Calculated properties

When an O atom (bonded to 2 In and 1 Ga; 2.72 Å from the defect) at interstitial H (charge -1; as H on metal; nearest metals Ga at 1.6 Å, Zn at 2.4 Å, In at 2.7 Å, In at 3.3 Å and In at 3.3 Å) in amorphous In-Ga-Zn oxide (In:Ga:Zn = 2:1:1) is calculated with LAK on r2SCAN geometries (remark: such values missed their lab check; a learned potential made the glass; usually not the lowest form at this charge), the ¹⁷O quadrupolar coupling constant C_Q is 4.41 MHz.